Relaxed structures from a DFT study of these cases:
- N on O's site with added F near the interface of amorphous HfO2 on amorphous In2O3
- N on O's site near the interface of amorphous HfO2 on amorphous In2O3

They can include metastable forms and reference structures, such as a clean host or a free molecule. Learned potentials proposed many of the starting structures, and made any amorphous part.

A periodic cell (Hf40In52NO157, net moment 1 μB), relaxed in r2SCAN:
250
Lattice="11 0 0 0 11 0 0 0 26.2338" pbc="T T T"
O 10.899 9.49 0.019
Hf 7.728 8.149 0.22
O 5.855 9.48 0.245
Hf 5.537 5.516 0.322
O 9.534 7.164 0.285
O 10.998 4.579 0.397
In 9.849 0.234 0.629
O 1.075 0.837 0.565
In 1.789 5.723 0.636
O 3.864 6.497 0.55
O 7.742 0.867 0.738
O 2.723 3.697 0.993
O 2.811 9.681 1.117
In 5.736 0.358 1.379
In 0.766 2.918 1.409
In 4.35 8.322 1.468
O 3.784 1.284 1.583
O 6.484 7.231 1.668
O 8.662 9.349 1.678
O 9.906 1.996 1.87
In 10.7 8.345 1.927
In 7.931 2.872 2.039
O 5.558 4.635 2.096
O 1.488 7.285 2.122
In 2.125 0.157 2.444
O 6.092 2.039 2.623
In 4.172 3.087 2.691
O 0.997 4.784 2.887
O 8.236 4.727 3.042
O 0.186 10.208 3.077
O 5.613 10.15 3.186
O 1.373 1.967 3.28
In 7.468 9.145 3.334
O 4.239 7.5 3.433
In 6.478 5.934 3.465
In 10.134 5.355 3.637
In 2.339 6.457 3.823
O 9.966 7.471 3.757
In 10.284 1.42 3.888
O 8.237 1.968 4.072
O 3.474 4.518 4.174
In 6.319 0.938 4.543
O 7.117 7.567 4.538
O 2.673 10.546 4.472
O 4.332 1.998 4.626
O 10.396 3.418 4.717
In 1.538 3.627 4.661
In 4.216 9.038 4.888
O 7.852 10.406 4.94
In 0.784 9.611 5.06
O 2.216 8.055 5.325
O 6.399 4.981 5.415
In 8.286 3.562 5.494
O 1.22 5.598 5.576
O 10.676 0.469 5.676
O 9.21 5.484 5.701
In 8.911 7.511 5.691
In 4.766 3.7 5.812
In 3.172 0.88 6.09
O 5.084 10.685 6.142
O 6.667 2.361 6.2
O 1.803 2.558 6.413
O 10.325 8.896 6.471
O 4.599 7.89 6.672
In 8.947 10.571 6.651
In 2.592 6.709 7.023
In 10.715 4.956 7.082
O 4.145 5.178 7.208
In 5.989 6.294 7.154
O 7.525 7.862 7.235
O 9.587 3.095 7.393
In 0.295 1.58 7.504
O 4.172 2.318 7.472
O 1.863 10.895 7.51
In 5.956 1.314 7.829
In 5.721 9.269 7.9
O 7.376 10.739 8.103
O 1.545 5.019 8.152
O 10.064 6.542 8.326
O 10.082 0.088 8.369
In 0.267 9.191 8.54
In 2.94 3.583 8.583
O 7.248 5.153 8.611
O 1.701 7.695 8.622
O 4.697 10.847 8.979
In 8.206 7.145 9.154
O 5.894 7.617 9.205
O 1.426 2.165 9.312
In 8.63 3.454 9.308
In 2.633 0.328 9.495
O 6.6 2.391 9.539
O 9.477 8.844 9.731
In 0.685 6.069 9.752
O 10.392 4.357 9.891
In 8.631 10.8 9.997
O 3.986 4.473 10.096
In 5.988 4.505 10.206
O 1.217 10.042 10.274
O 9.283 1.798 10.625
In 5.613 0.801 10.773
O 3.708 1.579 10.842
O 6.661 9.988 10.937
In 0.333 2.936 11.058
O 7.791 4.264 11.281
O 7.832 7.29 11.281
In 5.623 7.977 11.264
O 1.581 4.795 11.498
O 0.411 7.224 11.452
O 3.521 7.481 11.607
O 5.676 5.858 11.845
In 1.918 8.749 11.769
In 9.604 8.264 11.867
In 3.577 5.361 12.027
O 9.022 10.324 12.089
In 8.258 2.602 12.411
O 6.627 1.263 12.509
O 0.977 1.68 12.705
N 2.809 10.465 12.714
In 3.219 1.802 12.84
O 10.204 3.703 12.839
In 7.622 5.787 12.844
In 0.2 5.552 12.992
O 4.312 3.591 13.141
In 7.161 10.322 13.215
In 10.555 0.059 13.262
O 5.607 8.857 13.271
O 0.13 9.059 13.313
O 9.455 6.757 13.447
O 9.251 1.59 13.984
O 7.218 3.701 14.164
O 3.954 6.007 14.224
O 1.46 4.137 14.306
Hf 0.163 2.696 14.569
O 6.509 6.311 14.6
O 0.803 6.582 14.746
O 8.69 9.263 14.7
O 3.65 1.231 14.785
Hf 5.275 4.32 14.783
In 2.322 10.499 14.772
Hf 4.842 7.917 14.884
O 6.92 0.376 15.143
O 0.513 0.592 15.112
Hf 10.476 8.119 15.118
Hf 7.968 2.253 15.579
O 9.693 3.63 15.633
Hf 2.385 5.556 15.56
O 1.3 8.914 15.662
O 4.044 9.73 15.759
O 3.583 3.914 15.975
O 6.312 8.457 16.037
Hf 4.979 0.647 16.178
O 5.932 2.623 16.221
O 9.283 6.485 16.274
O 3.385 7.223 16.37
Hf 7.283 6.809 16.539
Hf 8.108 10.089 16.493
O 9.144 0.862 16.566
O 0.913 2.475 16.602
O 5.788 5.345 16.709
O 10.106 9.408 16.885
Hf 9.46 4.694 17.303
Hf 0.113 0.771 17.357
O 1.725 5.07 17.408
Hf 2.236 8.516 17.393
O 8.076 3.215 17.468
O 6.286 10.716 17.5
O 3.721 1.126 17.655
Hf 2.593 3.125 17.654
O 7.955 8.351 17.822
O 1.557 10.426 17.853
Hf 6.28 3.972 18.002
O 0.667 7.489 18.121
O 7.723 5.588 18.279
O 4.438 3.425 18.552
O 10.64 4.431 18.826
Hf 9.935 8.625 18.822
O 8.521 10.393 18.809
O 1.541 1.67 18.945
O 10.125 1.544 19.028
Hf 6.613 9.663 19.133
O 3.213 9.039 19.152
Hf 2.966 0.146 19.366
Hf 1.242 5.816 19.399
O 5.886 7.814 19.354
O 2.172 3.889 19.644
O 3.174 6.284 19.586
O 9.107 7.184 19.929
O 4.995 10.66 19.951
Hf 0.284 2.904 20.136
O 6.166 4.46 20.09
Hf 7.183 6.391 20.241
O 10.524 9.89 20.264
Hf 8.985 0.587 20.427
Hf 4.136 3.645 20.528
Hf 4.067 7.688 20.507
O 7.237 1.779 20.593
O 0.553 7.413 20.657
O 3.715 1.681 20.778
O 7.24 10.219 21.056
O 0.332 4.899 21.197
O 1.963 10.731 21.212
O 9.624 2.464 21.339
O 8.472 5.113 21.302
O 5.511 6.665 21.521
Hf 5.668 0.749 21.552
Hf 0.882 9.086 21.745
Hf 7.482 3.469 21.831
Hf 9.94 6.515 21.85
O 1.132 2.449 21.996
O 3.239 4.699 21.979
O 7.835 7.571 22.004
O 2.825 8.05 22.052
O 5.411 2.829 22.158
O 9.36 0.105 22.38
O 10.043 8.507 22.651
O 4.286 10.912 22.736
Hf 2.506 1.043 22.824
Hf 8.083 9.542 22.886
Hf 1.358 4.427 23.028
O 6.493 4.772 23.194
O 0.673 6.44 23.223
Hf 10.267 1.762 23.286
Hf 6.529 6.789 23.4
O 6.814 0.306 23.503
O 8.247 2.761 23.511
Hf 4.473 4.386 23.618
O 6.193 8.82 23.639
O 0.846 0.57 23.82
O 3.025 2.807 23.817
O 1.185 9.013 23.832
O 9.224 6.269 23.908
O 10.789 3.633 24.003
O 4.608 6.42 24.007
Hf 2.655 7.293 24.024
O 2.54 5.216 24.497
Hf 5.055 10.287 24.543
Hf 10.496 7.857 24.703
O 8.606 9.005 24.807
O 3.164 0.42 24.873
O 3.551 8.905 24.912
O 9.388 1.097 25.015
Hf 7.462 1.755 25.101
In 9.419 4.716 25.311
O 6.912 6.548 25.447
O 4.995 3.889 25.522
O 5.508 1.131 25.567
O 1.301 7.355 25.619
Hf 1.809 10.079 25.564
In 3.557 2.244 25.877
O 7.872 3.567 26.176

A periodic cell (Hf40In52NO157, net moment 1 μB), relaxed in r2SCAN:
250
Lattice="11 0 0 0 11 0 0 0 26.2338" pbc="T T T"
O 10.892 9.494 0.013
Hf 7.726 8.147 0.207
O 5.85 9.475 0.249
Hf 5.58 5.495 0.325
O 9.531 7.15 0.257
O 0 4.582 0.413
O 3.896 6.468 0.527
In 9.847 0.24 0.62
O 1.077 0.835 0.568
In 1.814 5.709 0.576
O 7.743 0.877 0.738
O 2.73 3.689 0.992
O 2.805 9.676 1.113
In 5.74 0.35 1.383
In 0.775 2.918 1.418
In 4.338 8.302 1.424
O 3.79 1.277 1.589
O 6.51 7.198 1.643
O 8.676 9.342 1.662
O 9.918 1.989 1.879
In 10.727 8.332 1.903
In 7.941 2.864 2.037
O 5.578 4.617 2.101
O 1.51 7.251 2.086
In 2.134 0.15 2.448
O 6.107 2.026 2.63
In 4.192 3.073 2.697
O 1.025 4.756 2.898
O 8.255 4.716 3.038
O 0.208 10.186 3.078
O 5.636 10.156 3.203
O 1.385 1.952 3.288
In 7.496 9.162 3.327
O 4.261 7.49 3.395
In 6.497 5.933 3.453
In 10.159 5.331 3.612
O 10.007 7.449 3.727
In 2.363 6.435 3.792
In 10.298 1.405 3.901
O 8.258 1.97 4.073
O 3.503 4.507 4.181
O 7.147 7.57 4.509
O 2.698 10.544 4.484
In 6.348 0.933 4.55
O 4.354 1.99 4.636
O 10.428 3.404 4.736
In 1.571 3.602 4.668
In 4.246 9.028 4.853
O 7.905 10.411 4.932
In 0.815 9.592 5.056
O 2.249 8.034 5.288
O 6.422 4.994 5.41
In 8.313 3.563 5.492
O 1.266 5.581 5.57
In 8.953 7.507 5.645
O 10.715 0.457 5.689
O 9.241 5.479 5.676
In 4.805 3.7 5.812
In 3.213 0.858 6.114
O 5.118 10.668 6.137
O 6.701 2.37 6.198
O 1.838 2.542 6.438
O 10.371 8.871 6.466
O 4.629 7.889 6.638
In 8.998 10.536 6.658
In 10.756 4.933 7.037
In 2.629 6.704 6.998
In 6.031 6.311 7.143
O 4.188 5.172 7.245
O 7.593 7.87 7.191
O 9.635 3.081 7.403
In 0.336 1.561 7.528
O 4.223 2.312 7.451
O 1.893 10.861 7.549
In 6.017 1.334 7.843
In 5.752 9.297 7.86
O 1.579 4.993 8.134
O 7.419 10.74 8.079
O 10.08 6.445 8.339
O 10.135 0.069 8.392
In 2.97 3.57 8.536
O 7.281 5.121 8.59
O 1.687 7.656 8.574
In 0.339 9.207 8.565
O 4.723 10.911 8.965
In 8.256 7.142 9.111
O 5.962 7.612 9.107
In 8.698 3.464 9.32
O 1.524 2.109 9.354
In 2.671 0.276 9.545
O 6.63 2.358 9.572
In 0.715 6.016 9.734
O 9.538 8.833 9.711
O 10.479 4.287 9.937
In 8.645 10.785 10.005
O 4.044 4.091 10.205
In 6.028 4.457 10.17
O 1.343 9.93 10.372
O 9.317 1.784 10.613
In 5.602 0.799 10.809
O 6.667 9.983 10.856
In 0.367 2.829 11.093
O 3.564 7.357 11.129
O 7.876 7.281 11.221
In 5.654 7.962 11.155
O 3.622 0.994 11.305
O 7.832 4.252 11.277
O 0.423 7.137 11.448
O 1.649 4.74 11.519
O 5.715 5.855 11.748
In 9.647 8.246 11.838
In 1.994 8.553 11.776
In 3.635 5.383 11.947
O 8.998 10.284 12.078
In 8.29 2.583 12.404
O 6.688 1.242 12.49
O 1.049 1.659 12.773
O 10.222 3.661 12.847
In 7.634 5.806 12.788
In 3.111 2.15 12.955
In 0.211 5.498 12.967
O 4.434 3.673 13.12
O 5.691 8.752 13.17
In 7.109 10.29 13.179
O 0.131 8.973 13.33
O 9.459 6.736 13.425
N 3.068 8.938 13.547
In 10.242 10.816 13.642
O 9.248 1.598 14.017
O 7.229 3.618 14.174
O 3.939 6.039 14.163
O 1.527 4.045 14.262
O 3.704 1.021 14.595
Hf 0.157 2.653 14.56
O 6.545 6.181 14.57
O 8.76 9.384 14.646
Hf 5.353 4.343 14.807
O 0.759 6.466 14.775
Hf 4.618 7.986 14.77
In 2.28 10.452 14.754
O 6.886 0.372 15.138
O 0.524 0.551 15.149
Hf 10.465 8.009 15.147
Hf 2.403 5.517 15.536
Hf 7.937 2.241 15.602
O 9.7 3.63 15.647
O 1.22 8.866 15.705
O 3.582 3.871 15.936
O 6.269 8.505 15.852
O 3.873 9.76 16.115
Hf 4.929 0.616 16.202
O 5.906 2.629 16.24
O 9.192 6.516 16.248
O 3.372 7.185 16.348
Hf 7.165 6.853 16.487
Hf 8.061 10.079 16.493
O 9.142 0.835 16.563
O 0.92 2.463 16.587
O 5.719 5.365 16.718
O 10.027 9.329 16.874
Hf 9.409 4.728 17.28
Hf 0.101 0.804 17.398
O 1.741 5.072 17.39
Hf 2.31 8.576 17.358
O 8.051 3.231 17.473
O 6.272 10.757 17.503
O 3.663 1.183 17.633
Hf 2.579 3.138 17.656
O 7.84 8.373 17.793
O 1.495 10.433 17.899
Hf 6.254 3.99 18.007
O 0.689 7.51 18.113
O 7.667 5.615 18.258
O 4.412 3.455 18.556
O 10.617 4.47 18.791
Hf 9.951 8.63 18.814
O 8.507 10.391 18.807
O 10.083 1.587 19.031
O 1.501 1.697 18.954
Hf 6.59 9.685 19.135
O 3.175 9.059 19.2
Hf 2.929 0.169 19.377
Hf 1.225 5.85 19.36
O 5.842 7.847 19.366
O 2.142 3.909 19.645
O 3.167 6.275 19.587
O 9.08 7.201 19.9
O 4.972 10.72 19.92
Hf 0.248 2.95 20.135
O 6.146 4.475 20.088
Hf 7.16 6.411 20.213
O 10.515 9.916 20.253
Hf 8.96 0.605 20.422
Hf 4.102 3.682 20.526
Hf 4.04 7.688 20.51
O 7.218 1.801 20.588
O 0.522 7.438 20.639
O 3.681 1.714 20.78
O 7.208 10.245 21.055
O 0.299 4.925 21.187
O 1.941 10.763 21.214
O 9.595 2.494 21.341
O 8.443 5.141 21.289
Hf 5.637 0.782 21.536
O 5.497 6.665 21.509
Hf 0.865 9.107 21.731
Hf 7.463 3.492 21.826
Hf 9.918 6.537 21.833
O 1.103 2.479 21.996
O 3.21 4.728 21.989
O 7.819 7.6 21.987
O 2.801 8.071 22.049
O 5.386 2.855 22.15
O 9.342 0.128 22.372
O 10.03 8.53 22.638
O 4.271 10.932 22.73
Hf 2.485 1.069 22.825
Hf 8.066 9.562 22.881
Hf 1.332 4.453 23.023
O 6.477 4.784 23.197
O 0.664 6.467 23.211
Hf 10.247 1.792 23.283
Hf 6.51 6.804 23.376
O 6.8 0.322 23.51
O 8.222 2.773 23.507
Hf 4.458 4.401 23.618
O 6.18 8.834 23.635
O 0.827 0.602 23.822
O 3.011 2.824 23.819
O 1.174 9.042 23.821
O 9.22 6.286 23.888
O 10.765 3.663 24.006
O 4.585 6.437 23.974
Hf 2.645 7.313 24.009
O 2.514 5.232 24.511
Hf 5.048 10.306 24.532
Hf 10.491 7.874 24.681
O 8.601 9.02 24.798
O 3.155 0.43 24.868
O 3.546 8.915 24.91
O 9.376 1.121 25.015
Hf 7.451 1.773 25.099
In 9.415 4.762 25.332
O 6.908 6.557 25.419
O 4.996 3.887 25.512
O 5.502 1.133 25.577
O 1.296 7.378 25.607
Hf 1.802 10.088 25.561
In 3.558 2.245 25.877
O 7.857 3.598 26.182

A periodic cell (Hf40In52NO157, charge +1), relaxed in r2SCAN:
250
Lattice="11 0 0 0 11 0 0 0 26.2338" pbc="T T T"
O 10.896 9.493 0.009
Hf 7.726 8.135 0.22
Hf 5.533 5.512 0.302
O 9.533 7.174 0.3
O 5.84 9.478 0.261
O 10.967 4.57 0.4
O 3.848 6.476 0.53
O 1.06 0.851 0.562
In 1.777 5.697 0.619
In 9.84 0.229 0.652
O 7.733 0.866 0.752
O 2.705 3.69 0.994
O 2.783 9.696 1.114
In 5.718 0.361 1.385
In 0.746 2.91 1.395
In 4.305 8.312 1.415
O 3.773 1.292 1.589
O 6.46 7.211 1.633
O 8.652 9.353 1.675
O 9.889 2 1.897
In 10.709 8.346 1.9
In 7.911 2.872 2.031
O 5.556 4.631 2.08
O 1.497 7.278 2.09
In 2.107 0.174 2.443
O 6.083 2.036 2.641
In 4.173 3.095 2.688
O 0.975 4.783 2.886
O 8.203 4.712 3.091
O 0.171 10.219 3.052
O 5.585 10.189 3.223
O 1.347 1.98 3.288
In 7.452 9.216 3.326
In 6.43 5.977 3.438
O 4.235 7.518 3.405
In 10.116 5.374 3.597
In 2.334 6.476 3.8
O 10.027 7.493 3.761
In 10.271 1.472 3.925
O 8.228 2.003 4.096
O 3.475 4.547 4.164
O 7.135 7.601 4.486
O 2.638 10.591 4.497
In 6.298 0.977 4.576
O 4.308 2.034 4.647
In 1.558 3.633 4.643
O 10.408 3.469 4.803
In 4.189 9.083 4.837
In 0.746 9.615 5.02
O 7.842 10.445 4.951
O 2.191 8.083 5.297
In 8.22 3.645 5.435
O 6.344 5.061 5.407
O 1.263 5.619 5.562
In 8.917 7.564 5.646
O 10.683 0.496 5.696
O 9.168 5.534 5.65
In 4.742 3.753 5.821
In 3.162 0.901 6.134
O 5.046 10.719 6.149
O 6.647 2.441 6.213
O 1.797 2.588 6.436
O 10.327 8.932 6.487
O 4.559 7.958 6.634
In 8.944 10.609 6.662
In 10.714 4.937 6.936
In 2.571 6.767 7.008
In 5.963 6.406 7.103
O 7.52 7.94 7.175
O 4.133 5.241 7.263
In 0.286 1.63 7.534
O 4.173 2.38 7.467
O 9.604 3.152 7.479
O 1.856 10.928 7.618
In 5.668 9.423 7.843
In 5.986 1.463 7.916
O 1.488 5.02 8.126
O 7.364 10.841 8.073
O 10.011 6.447 8.262
O 10.076 0.151 8.395
In 2.909 3.629 8.543
In 0.326 9.308 8.534
O 7.223 5.255 8.61
O 1.681 7.714 8.653
O 4.693 0.04 9.042
In 8.223 7.233 9.052
O 5.843 7.785 9.126
O 1.436 2.202 9.368
In 8.627 3.584 9.355
In 2.639 0.376 9.621
O 6.586 2.529 9.619
In 0.587 6.057 9.67
O 9.502 8.889 9.677
In 8.623 10.892 9.999
O 3.982 4.21 10.196
O 10.329 4.436 10.173
In 5.944 4.66 10.163
O 1.198 10.082 10.367
O 9.241 1.907 10.65
In 5.535 0.967 10.919
O 6.715 10.204 10.875
In 0.276 2.825 11.104
O 7.803 7.368 11.155
In 5.725 8.287 11.15
O 3.546 1.302 11.294
O 7.632 4.413 11.426
O 0.355 7.19 11.383
O 1.631 4.858 11.533
O 5.402 6.171 11.64
In 9.574 8.311 11.804
In 1.736 8.7 11.774
O 3.856 9.206 11.771
In 3.604 5.164 12.101
O 9.055 10.345 12.056
In 8.254 2.726 12.491
O 6.697 1.331 12.568
O 0.922 1.555 12.735
In 7.456 6.046 12.78
O 10.235 3.667 12.915
In 0.097 5.538 12.884
In 3.005 2.184 13.111
O 4.559 3.562 13.139
N 3.323 8.773 13.178
In 7.21 10.393 13.213
O 6.056 8.651 13.254
O 0.179 8.995 13.28
O 9.395 6.821 13.381
In 10.376 10.895 13.547
O 9.257 1.587 14.032
O 3.91 5.939 14.121
O 1.7 3.822 14.173
O 7.278 3.595 14.314
O 3.737 0.905 14.557
Hf 0.179 2.6 14.593
O 6.425 6.169 14.582
O 8.883 9.398 14.644
In 2.393 10.256 14.579
O 0.718 6.319 14.733
Hf 4.775 7.891 14.695
Hf 5.394 4.239 14.881
O 0.651 0.487 15.122
Hf 10.473 7.988 15.134
O 6.949 0.319 15.174
Hf 2.41 5.442 15.509
O 1.298 8.763 15.607
Hf 7.989 2.168 15.657
O 9.76 3.574 15.692
O 3.619 3.803 15.944
O 6.353 8.435 15.882
O 3.951 9.626 15.956
Hf 4.969 0.528 16.188
O 9.192 6.452 16.22
O 5.937 2.529 16.287
O 3.426 7.087 16.282
Hf 8.132 10.001 16.505
O 9.228 0.754 16.57
O 0.97 2.415 16.586
Hf 7.203 6.793 16.563
O 5.787 5.266 16.756
O 10.082 9.198 16.875
Hf 9.441 4.677 17.303
Hf 2.366 8.486 17.307
Hf 0.184 0.738 17.385
O 1.787 5.003 17.376
O 8.108 3.154 17.519
O 6.295 10.659 17.495
O 3.701 1.075 17.61
Hf 2.627 3.069 17.666
O 7.896 8.296 17.824
O 1.537 10.33 17.877
Hf 6.311 3.901 18.061
O 0.76 7.433 18.075
O 7.716 5.546 18.302
O 4.459 3.356 18.569
O 10.667 4.413 18.787
O 8.553 10.327 18.795
O 1.559 1.62 18.941
Hf 10.028 8.556 18.851
O 10.146 1.513 19.027
O 3.246 8.98 19.133
Hf 6.633 9.613 19.138
Hf 2.974 0.082 19.371
Hf 1.274 5.789 19.353
O 5.881 7.774 19.361
O 2.181 3.843 19.637
O 3.209 6.212 19.59
O 9.104 7.156 19.922
O 5.005 10.635 19.935
Hf 0.287 2.884 20.13
O 6.167 4.424 20.116
Hf 7.185 6.361 20.251
O 10.55 9.875 20.268
Hf 8.999 0.551 20.413
Hf 4.135 3.611 20.537
Hf 4.068 7.639 20.509
O 7.245 1.753 20.581
O 0.533 7.412 20.59
O 3.716 1.642 20.781
O 7.249 10.193 21.049
O 0.34 4.881 21.172
O 1.984 10.688 21.204
O 9.628 2.438 21.335
O 8.481 5.083 21.304
Hf 5.673 0.722 21.543
O 5.513 6.634 21.53
Hf 0.894 9.052 21.743
Hf 7.49 3.439 21.834
Hf 9.95 6.486 21.838
O 1.138 2.421 21.981
O 3.246 4.679 21.979
O 7.838 7.545 22.002
O 2.819 8.014 22.048
O 5.415 2.796 22.161
O 9.362 0.082 22.373
O 10.047 8.482 22.64
O 4.292 10.884 22.733
Hf 2.52 1.024 22.814
Hf 8.086 9.519 22.883
Hf 1.365 4.409 23.01
O 6.498 4.748 23.195
O 0.693 6.429 23.181
Hf 10.272 1.733 23.285
Hf 6.529 6.769 23.4
O 6.819 0.286 23.502
O 8.261 2.749 23.521
Hf 4.479 4.363 23.617
O 6.193 8.8 23.644
O 0.857 0.545 23.816
O 3.026 2.788 23.808
O 1.186 8.993 23.831
O 9.248 6.246 23.906
O 10.804 3.606 23.993
O 4.613 6.395 24.023
Hf 2.652 7.271 24.028
O 2.533 5.195 24.491
Hf 5.056 10.273 24.544
Hf 10.49 7.842 24.698
O 8.604 8.983 24.8
O 3.171 0.413 24.867
O 3.543 8.89 24.927
O 9.39 1.074 25.021
Hf 7.463 1.729 25.099
In 9.411 4.669 25.278
O 6.93 6.527 25.437
O 4.988 3.869 25.523
Hf 1.796 10.088 25.543
O 5.508 1.115 25.568
O 1.28 7.319 25.605
In 3.548 2.238 25.874
O 7.863 3.549 26.174

A periodic cell (Hf40In52NO157, charge +1), relaxed in r2SCAN:
250
Lattice="11 0 0 0 11 0 0 0 26.2338" pbc="T T T"
O 10.902 9.492 0
Hf 7.742 8.14 0.209
O 5.864 9.472 0.246
Hf 5.592 5.494 0.33
O 9.55 7.155 0.258
O 0.024 4.575 0.387
In 1.83 5.704 0.549
O 3.908 6.467 0.515
In 9.868 0.242 0.637
O 1.082 0.835 0.572
O 7.756 0.876 0.745
O 2.738 3.686 0.995
O 2.808 9.672 1.118
In 5.747 0.348 1.383
In 0.778 2.925 1.427
In 4.345 8.3 1.422
O 3.793 1.271 1.588
O 6.511 7.188 1.634
O 8.671 9.333 1.673
O 9.919 1.998 1.899
In 10.723 8.319 1.896
In 7.938 2.863 2.044
O 5.578 4.612 2.106
O 1.504 7.23 2.066
In 2.129 0.149 2.455
O 6.103 2.021 2.639
In 4.189 3.067 2.701
O 0.991 4.741 2.91
O 8.247 4.713 3.056
O 0.193 10.188 3.053
O 5.618 10.161 3.215
O 1.375 1.951 3.301
In 7.487 9.18 3.339
O 4.251 7.493 3.397
In 6.485 5.937 3.458
In 10.144 5.351 3.636
In 2.35 6.426 3.778
O 10.041 7.478 3.772
In 10.29 1.432 3.926
O 8.244 1.976 4.093
O 3.486 4.502 4.177
O 7.153 7.572 4.502
O 2.646 10.55 4.52
In 6.32 0.943 4.57
O 4.331 1.98 4.654
In 1.563 3.599 4.676
O 10.416 3.418 4.801
In 4.199 9.037 4.851
In 0.742 9.555 5.021
O 7.853 10.418 4.968
O 2.203 8.031 5.265
O 6.382 5.002 5.421
In 8.266 3.577 5.492
O 1.247 5.581 5.569
O 10.692 0.455 5.705
O 9.19 5.49 5.669
In 8.923 7.52 5.684
In 4.774 3.699 5.82
In 3.17 0.852 6.156
O 6.675 2.37 6.23
O 5.056 10.669 6.186
O 1.811 2.542 6.458
O 10.329 8.893 6.495
O 4.56 7.898 6.643
In 8.959 10.556 6.682
In 10.718 4.932 7
In 2.572 6.729 6.989
In 5.963 6.33 7.145
O 4.126 5.184 7.236
O 7.511 7.881 7.201
In 0.297 1.58 7.543
O 4.187 2.332 7.471
O 9.607 3.106 7.458
O 1.848 10.883 7.669
In 5.972 1.363 7.896
In 5.66 9.33 7.88
O 1.507 5.015 8.146
O 7.365 10.757 8.111
O 9.999 6.452 8.294
O 10.085 0.107 8.42
In 2.927 3.609 8.528
O 7.218 5.158 8.618
O 1.646 7.701 8.582
In 0.336 9.289 8.615
In 8.188 7.172 9.1
O 5.856 7.673 9.143
O 4.667 10.959 9.056
In 8.652 3.522 9.347
O 1.475 2.159 9.376
O 6.583 2.387 9.625
In 2.611 0.317 9.666
In 0.627 6.093 9.691
O 9.486 8.864 9.698
In 8.57 10.825 10.004
O 10.376 4.408 10.057
O 3.972 4.213 10.188
In 5.965 4.484 10.191
O 1.276 9.972 10.546
O 9.294 1.823 10.634
In 5.536 0.851 10.901
O 6.61 10.019 10.936
In 0.331 2.888 11.065
O 7.796 7.331 11.212
In 5.586 8.066 11.196
O 7.76 4.271 11.319
O 3.555 1.121 11.394
O 0.339 7.158 11.436
O 1.637 4.76 11.539
O 3.495 7.552 11.474
O 5.65 5.953 11.707
In 9.548 8.275 11.801
In 3.601 5.457 11.971
In 1.815 8.585 12.043
O 8.96 10.333 12.079
In 8.263 2.601 12.434
O 6.679 1.255 12.546
O 0.966 1.59 12.7
In 7.567 5.844 12.758
O 10.228 3.65 12.877
In 0.134 5.506 12.882
In 3.046 2.342 13.027
O 4.526 3.735 13.071
In 10.533 0.036 13.213
In 7.113 10.293 13.232
O 5.508 8.894 13.257
O 10.933 9.007 13.295
O 9.405 6.734 13.393
O 9.277 1.561 14.003
N 2.48 8.691 14.14
O 7.261 3.621 14.216
O 1.671 3.853 14.182
O 3.924 6.012 14.185
O 6.53 6.201 14.542
O 3.838 1.134 14.572
Hf 0.14 2.645 14.581
O 0.686 6.331 14.735
O 8.534 9.104 14.718
Hf 5.374 4.344 14.814
Hf 4.541 7.962 14.794
In 2.399 10.692 14.847
Hf 10.354 7.957 15.045
O 0.532 0.54 15.077
O 6.958 0.363 15.16
O 1.444 8.714 15.313
Hf 2.382 5.477 15.511
Hf 7.984 2.241 15.603
O 9.738 3.624 15.663
O 3.613 3.868 15.934
O 6.016 8.377 16.046
O 3.861 9.821 16.144
Hf 5.028 0.645 16.23
O 9.218 6.489 16.221
O 5.95 2.607 16.263
O 3.328 7.124 16.383
Hf 7.163 6.856 16.461
Hf 8.17 10.089 16.469
O 9.22 0.839 16.557
O 0.972 2.442 16.569
O 5.76 5.34 16.706
O 10.173 9.271 16.745
Hf 9.431 4.742 17.293
Hf 2.366 8.585 17.339
Hf 0.136 0.824 17.401
O 1.744 5.034 17.37
O 8.093 3.222 17.477
O 6.359 10.763 17.496
O 3.726 1.191 17.639
Hf 2.626 3.128 17.662
O 7.925 8.385 17.721
O 1.551 10.436 17.737
Hf 6.301 3.987 18.014
O 0.756 7.519 18.055
O 7.695 5.625 18.247
O 4.45 3.474 18.547
O 10.646 4.476 18.793
Hf 10.01 8.609 18.773
O 8.607 10.364 18.771
O 1.541 1.664 18.947
O 10.12 1.598 19.025
O 3.199 9.04 19.136
Hf 6.666 9.654 19.102
Hf 1.276 5.838 19.34
O 5.905 7.828 19.334
Hf 2.986 0.158 19.364
O 2.18 3.894 19.63
O 3.212 6.268 19.58
O 9.101 7.23 19.878
O 5.016 10.649 19.913
Hf 0.285 2.946 20.138
O 6.19 4.46 20.091
Hf 7.197 6.399 20.222
O 10.6 9.903 20.196
Hf 9.005 0.592 20.41
Hf 4.154 3.664 20.524
Hf 4.093 7.688 20.488
O 7.26 1.782 20.574
O 0.548 7.424 20.589
O 3.748 1.684 20.728
O 7.278 10.225 21.014
O 0.347 4.913 21.173
O 1.996 10.745 21.192
O 9.632 2.479 21.34
O 8.497 5.122 21.266
Hf 5.682 0.754 21.523
O 5.525 6.668 21.492
Hf 0.907 9.09 21.705
Hf 7.504 3.477 21.816
Hf 9.958 6.526 21.82
O 1.149 2.461 21.979
O 3.25 4.703 21.977
O 7.851 7.572 21.987
O 2.836 8.066 22.014
O 5.424 2.83 22.138
O 9.39 0.105 22.35
O 10.064 8.518 22.61
O 4.3 10.935 22.722
Hf 2.512 1.055 22.826
Hf 8.097 9.549 22.868
Hf 1.368 4.44 23.011
O 6.505 4.781 23.168
O 0.709 6.465 23.174
Hf 10.271 1.775 23.287
Hf 6.53 6.8 23.38
O 6.832 0.31 23.48
O 8.252 2.766 23.506
Hf 4.49 4.388 23.614
O 6.198 8.831 23.607
O 0.856 0.594 23.822
O 3.041 2.812 23.812
O 1.202 9.039 23.799
O 9.271 6.273 23.881
O 10.799 3.648 23.986
O 4.606 6.428 23.955
Hf 2.668 7.309 23.989
O 2.54 5.227 24.498
Hf 5.068 10.296 24.526
Hf 10.512 7.872 24.67
O 8.614 8.996 24.78
O 3.176 0.421 24.868
O 3.566 8.909 24.901
O 9.394 1.098 25.012
Hf 7.473 1.765 25.1
In 9.437 4.739 25.313
O 6.929 6.546 25.414
O 5.017 3.883 25.51
O 5.526 1.123 25.566
O 1.317 7.377 25.585
Hf 1.817 10.078 25.558
In 3.571 2.241 25.877
O 7.881 3.583 26.178
